First-principles data

Formula, Theory, Remark, Result
Cc Cu2SnS3(010) on Fm-3m CaF2(110), r2SCAN+rVV10, -, work of separation 0.773 J/m²; shortest distance across 2.10 Å; interface dipole 2.02 eV
trigonal MgBr2 (0001)/cubic BeS (110) stack, r2SCAN+rVV10, -, work of separation 0.191 J/m²; shortest distance across 3.64 Å; interface dipole -0.108 eV
P42/mnm SnO2(100) on P42/mnm CoF2(100), r2SCAN+rVV10, -, work of separation 2.54 J/m²; shortest distance across 1.93 Å; interface dipole 0.0567 eV
hexagonal BaAl2O4 (0001)/cubic CdTe (110) stack, r2SCAN+rVV10, -, work of separation 0.556 J/m²; shortest distance across 2.30 Å; interface dipole -0.663 eV
"Im-3m Mo(110) on Im-3m W(110), fit 2", r2SCAN+rVV10, -, work of separation 6.49 J/m²; shortest distance across 2.72 Å; contact potential -0.320 eV
cubic Pt (100)/cubic SrTiO3 (100) stack, r2SCAN+rVV10, this method failed a lab check: work of separation, work of separation 2.02 J/m²
P42/mnm RuO2(100) on F-43m InAs(110), r2SCAN+rVV10, this method failed a lab check: work of separation, work of separation 1.16 J/m²
Al (001)/LiF (110) (rock salt type), r2SCAN+rVV10, this method failed a lab check: a work of adhesion's change between two substrates, work of separation 0.410 J/m²; work of adhesion (at most twice the metal's surface energy) 0.411 J/m²; contact angle 131 degrees
cubic Au (111)/trigonal Mg4Ta2O9 (0001) stack, r2SCAN+rVV10, this method failed a lab check: work of separation, work of separation 0.844 J/m²
tetragonal InGaAs2 (112) [zincblende (110)]/tetragonal HgCdTe2 (100) [zincblende (110)] stack, r2SCAN+rVV10, -, work of separation 0.478 J/m²; shortest distance across 2.52 Å; interface dipole 0.0577 eV
Cu (001)/Mo2N (101) (anti-anatase type), r2SCAN+rVV10, -, work of separation 2.90 J/m²; work of adhesion (at most twice the metal's surface energy) 2.90 J/m²; contact angle 64.0 degrees; spacing 1.67 Å
cubic BaF2 (111)/rhombohedral RbPrSe2 (0001) stack, r2SCAN+rVV10, -, work of separation 0.269 J/m²; shortest distance across 2.97 Å; interface dipole 1.10 eV
cubic SrO (100)/cubic La2Zr2O7 (110) stack, r2SCAN+rVV10, -, work of separation 1.16 J/m²; shortest distance across 2.10 Å; interface dipole -1.06 eV
Fm-3m Ir(110) on P63mc AlN(11-20), r2SCAN+rVV10, this method failed a lab check: work of separation, work of separation 2.83 J/m²
cubic BaTe (100)/orthorhombic Sr2Ge (100) stack, r2SCAN+rVV10, -, work of separation 0.727 J/m²; shortest distance across 3.17 Å; interface dipole 0.393 eV
"cubic NaCl (110)/orthorhombic CaBr2 (110) stack, fit 2", r2SCAN+rVV10, -, work of separation 0.276 J/m²; shortest distance across 2.74 Å; interface dipole -1.33 eV